chalcopyrite AgAlSe2; DFT-PBEsol; shear modulus (Hill average): 18.29 GPa; Young's modulus (Hill average): 49.97 GPa; elastic constant C11: 80.57 GPa; elastic constant C12: 54.72 GPa; elastic constant C13: 54.07 GPa; elastic constant C33: 73.04 GPa
chalcopyrite CuTlSe2; DFT (r2SCAN); shear modulus (Hill average): 19.46 GPa; Young's modulus (Hill average): 51.27 GPa; elastic constant C11: 69.37 GPa; elastic constant C12: 47.73 GPa; elastic constant C13: 37.09 GPa; elastic constant C33: 50.69 GPa
CuAl3As2S2 in P-4m2; MACE-MPA-0 (machine-learned potential); shear modulus (Hill average): 30.99 GPa; Young's modulus (Hill average): 81.92 GPa; elastic constant C11: 129.2 GPa; elastic constant C12: 37.25 GPa; elastic constant C13: 64.47 GPa; elastic constant C33: 97.83 GPa
chalcopyrite CdGeP2 in I-42d; DFT-PBEsol; shear modulus (Hill average): 36.97 GPa; Young's modulus (Hill average): 94.99 GPa; elastic constant C11: 109.5 GPa; elastic constant C12: 55.71 GPa; elastic constant C13: 58.12 GPa
Zr2Pt3In2 in R-3m; SevenNet-l3i5 (machine-learned potential); shear modulus (Hill average): 21.46 GPa; Young's modulus (Hill average): 60.77 GPa; elastic constant C11: 182.4 GPa; elastic constant C12: 120.5 GPa; elastic constant C13: 86.72 GPa; elastic constant C33: 148.1 GPa
YAlO3 in P21/m; DFT-PBEsol; shear modulus (Hill average): 60.52 GPa; Young's modulus (Hill average): 159.3 GPa; Poisson's ratio (Hill average): 0.316; longitudinal speed of sound in a polycrystal: 7.416 km/s; transverse speed of sound in a polycrystal: 3.849 km/s [experimental value: YAlO3 (perovskite structure, Pnma): longitudinal speed of sound 8.12 km/s (polycrystal), transverse speed of sound 4.57 km/s (polycrystal)]
K6S2Se in I4/mmm; DFT-PBEsol; shear modulus (Hill average): 9.55 GPa; Young's modulus (Hill average): 24.57 GPa; elastic constant C11: 31.36 GPa; elastic constant C12: 14.35 GPa; elastic constant C13: 11.60 GPa
ordered K3AgI0.5Br1.5 in C2; PET-MAD-S 1.6 (machine-learned potential); shear modulus (Hill average): 6.83 GPa; Young's modulus (Hill average): 17.15 GPa; Poisson's ratio (Hill average): 0.256; longitudinal speed of sound in a polycrystal: 2.683 km/s; transverse speed of sound in a polycrystal: 1.537 km/s; elastic Debye temperature: 149.7 K
CaY2F8 in C2/m; SevenNet-0 (machine-learned potential); shear modulus (Hill average): 25.13 GPa; Young's modulus (Hill average): 66.11 GPa; Poisson's ratio (Hill average): 0.315; longitudinal speed of sound in a polycrystal: 5.200 km/s; transverse speed of sound in a polycrystal: 2.700 km/s; elastic Debye temperature: 355.6 K
CaHgO2 in P63/mmc; MACE-MPA-0 (machine-learned potential); shear modulus (Hill average): 15.70 GPa; Young's modulus (Hill average): 43.57 GPa; elastic constant C11: 83.53 GPa; elastic constant C12: 32.08 GPa; elastic constant C13: 46.07 GPa; elastic constant C33: 236.2 GPa
MoB2 in Pmmn; MACE-MPA-0 (machine-learned potential); shear modulus (Hill average): 188.6 GPa; Young's modulus (Hill average): 458.3 GPa; Poisson's ratio (Hill average): 0.215; longitudinal speed of sound in a polycrystal: 8.675 km/s; transverse speed of sound in a polycrystal: 5.228 km/s; elastic Debye temperature: 814.6 K [experimental value: MoB2 (phase not stated): Young's modulus 569 GPa, Debye temperature 534 K (calorimetric, low temperature, acoustic modes only convention, low-temperature heat capacity)]
ordered Mg0.5Hg0.5S in C2/m; DFT-PBEsol; shear modulus (Hill average): 14.60 GPa; Young's modulus (Hill average): 38.02 GPa; Poisson's ratio (Hill average): 0.302; longitudinal speed of sound in a polycrystal: 3.045 km/s; transverse speed of sound in a polycrystal: 1.622 km/s
Zr8Co3Ni in P422; EAM (force field); shear modulus (Hill average): 37.19 GPa; Young's modulus (Hill average): 101.8 GPa; highest zone-centre vibration of the computed cell: 265.9 cm⁻¹; energy of mixing from Zr2Co and Zr2Ni in the I4/mcm structure: 0.374 meV/atom; Poisson's ratio (Hill average): 0.368; longitudinal speed of sound in a polycrystal: 4.907 km/s
orthorhombic WB; PET-OMAD-S (machine-learned potential); shear modulus (Hill average): 176.6 GPa; Young's modulus (Hill average): 445.8 GPa; Poisson's ratio (Hill average): 0.262; longitudinal speed of sound in a polycrystal: 5.907 km/s; transverse speed of sound in a polycrystal: 3.353 km/s; elastic Debye temperature: 510.2 K [experimental value: Young's modulus 608 GPa (β, orthorhombic Bf CrB-type); WB (I41/amd): Debye temperature 391 K (calorimetric, low-temperature specific heat)]
B3N2P in I-4m2; GFN1-xTB (tight binding); shear modulus (Hill average): 231.2 GPa; Young's modulus (Hill average): 542.7 GPa; elastic constant C11: 621.2 GPa; elastic constant C12: 54.82 GPa; elastic constant C13: 151.3 GPa
H2AlCoO4 in Cm; rVV10; shear modulus (Hill average): 70.67 GPa; Young's modulus (Hill average): 175.1 GPa; highest zone-centre vibration of the computed cell: 3142 cm⁻¹; energy of mixing from HCoO2 and HAlO2 in the Cmc21 structure: 2.526 meV/atom; Poisson's ratio (Hill average): 0.239